Calculated properties

| Formula | Symmetry | Case | Theory | Remark | ρ<sub>ab</sub> (phonon-limited, 300 K) [uOhm cm] | Phonon resistivity ρ<sub>ph</sub> parallel to c at T = 300 K [uOhm cm] | Electron-phonon coupling strength λ | Electron mean free path at 300 K [nm] |
|---|---|---|---|---|---|---|---|---|
| Ti<sub>2</sub>HfZn | #139 | - | r²SCAN | - | 68.22 | 70.82 | 0.442 | 3.409 |
| SrIrSi | #129 | - | r²SCAN | - | 27.89 | 16.96 | 0.247 | 9.757 |
| V<sub>2</sub>NP | #194 | - | r²SCAN | - | 56.74 | 56.96 | 1.033 | 1.915 |
| Zr<sub>3</sub>CuGa<sub>5</sub> | #189 | - | r²SCAN | - | 111.6 | 123.5 | 1.048 | 1.628 |
| ZrZnGe<sub>2</sub> | #129 | - | r²SCAN | - | 19.38 | 81.36 | 0.156 | 18.81 |
| RhIr<sub>2</sub> | #139 | on the lattice of RhCu2 | r²SCAN | - | 2.995 | 3.828 | 0.324 | 12.57 |
| ScPd<sub>5</sub>Sb | #123 | - | r²SCAN | - | 19.11 | 12.24 | 0.145 | 24.64 |
| Ti3IrAgIn3 | P-6 | - | GGA-PBEsol | doubtful | 139.0 | 167.9 | 0.334 | 3.739 |
| TiRhPtIn | #119 | - | r²SCAN | - | 37.08 | 13.12 | 0.106 | 19.19 |
| NbMoAl10 | P312 | - | r²SCAN | - | 20.22 | 34.98 | 0.275 | 13.14 |
| IrPt<sub>2</sub>Zn | #123 | - | r²SCAN | - | 12.50 | 12.47 | 0.453 | 6.777 |
| TaWCN | P-6m2 | - | r²SCAN | doubtful | 23.36 | 129.1 | 0.175 | 14.56 |
| AgLaPtAu | #160 | - | r²SCAN | - | 15.94 | 56.76 | 0.343 | 9.426 |
| AuAs | P-3m1 | - | GGA-PBEsol | - | 10.49 | 19.25 | 0.406 | 10.53 |
| Sr2Si3Al | P-6m2 | - | GGA-PBEsol | - | 28.66 | 100.4 | 0.724 | 4.529 |
| TaCu<sub>2</sub>Zn<sub>3</sub> | #123 | - | r²SCAN | - | 9.220 | 17.42 | 0.366 | 10.03 |
| Ti<sub>4</sub>CN<sub>3</sub> | #139 | - | r²SCAN | - | 12.49 | 35.74 | 0.459 | 6.449 |
| LaScP<sub>2</sub> | #123 | - | GGA-PBEsol | doubtful | 111.5 | 72.41 | 0.271 | 9.587 |
| TiReSi | #189 | - | r²SCAN | - | 92.06 | 31.45 | 0.263 | 6.756 |
| Ti<sub>2</sub>Ge | #129 | - | GGA-PBEsol | - | 33.44 | 81.79 | 0.487 | 3.493 |
| BaYPd2P2 | P-3m1 | - | r²SCAN | - | 14.27 | 1025 | 0.269 | 12.88 |
| Hf<sub>4</sub>AsC<sub>2</sub>S | #187 | - | r²SCAN | - | 19.70 | 62.30 | 0.352 | 7.280 |
| YZr<sub>3</sub>Al<sub>8</sub> | #160 | - | GGA-PBEsol | doubtful | 36.60 | 33.31 | 0.138 | 9.246 |
| CaAl2SiSn | P3m1 | - | r²SCAN | - | 50.90 | 207.0 | 0.286 | 8.597 |